Simulation summary

| crystal | case | method | remark | result |
|---|---|---|---|---|
| gas-phase dissociative electron attachment e⁻ + borazine → H5B3N3⁻ (SMILES [B]1NBNBN1) + H | - | ωB97M-V//ωB97X-D3(BJ) | not checked against measurements | thermodynamic energy threshold E_thr at 0 K 4.35 eV |
| gas-phase ion-pair formation e⁻ + TiCpBr → TiCp⁺ + Br⁻ + e⁻ | - | CCSD(T)//ωB97X-D3(BJ) | not checked against measurements | thermodynamic energy threshold E_thr at 0 K 7.21 eV |
| a-TiO2(101) (a = anatase), initially bare, with 0.9 O per nm² each replaced by 2 Br | reaction O(surface) + Br2(g) → 2 Br(surface) + 1/2 O2(g), 1.16 nm² cell | rev-vdW-DF2//r2SCAN+rVV10 | not checked against measurements | average ΔE of reaction over the coverage range from zero to the present coverage 0.65 eV |
| amorphous Al2O3 with 7.2 F per nm² | ligand transfer F* + TiCl4 → Cl* + TiFCl3, which hands Cl to a top Al atom (originally bonded to 2 O and 2 F), 1.11 nm² cell | r2SCAN+rVV10 | not checked against measurements; one patch of a glass that a learned potential made; the surface is metastable, as it has a lower form | adsorption energy before reaction (negative if bound) -1.02 eV; energy of the separated products relative to the separated reactants 0.02 eV; reaction energy to the adsorbed products, referenced to the separated reactants, excluding desorption -0.98 eV; ΔE_des of the gaseous product 1.01 eV |
| regular Al-O bond near the amorphous Al2O3/bixbyite In2O3(001) interface | 0.4 Å into the amorphous Al2O3 from interface 1, total charge 0, reaction: Al-O + H2O → Al-OH + H-O | HSE06 + transition-state theory with a kT/h prefactor | one path at one site in one model; the bonds that change differ from those named; an end point may not be fully relaxed; not checked against measurements | log10 of the reverse-reaction rate per second with zero-point vibrational energy correction, 125 °C 2.4; log10 of the reverse-reaction rate per second with zero-point vibrational energy correction, 400 °C 6.9 |
| wurtzite GaN with Mg on 4.17% of the cation sites and Ge on 4.17% of the cation sites | stress-free, one quasi-random Ga44Mg2Ge2N48 cell | r2SCAN+rVV10 | not checked against measurements | unit-cell parameter a 3.181 Å; c lattice parameter 5.177 Å |
| the gas-phase dissociation SnH2Et → SnHEt + H | - | B2GP-PLYP-D3(BJ)//ωB97X-D3(BJ) | not checked against measurements | bond dissociation energy at 0 K 1.92 eV |
| CsCl-type GaIr | r2SCAN structure | PBEsol + Boltzmann transport with a constant relaxation time | the same calculation in r2SCAN missed its lab check on Hall coefficients for a constant mean free path; the mean Hall coefficient's sign depends on the scattering that is assumed | ordinary Hall coefficient R0 in the weak-field limit at 295 K (negative for electron-like carriers) 0.801 ×10⁻¹⁰ m³/C |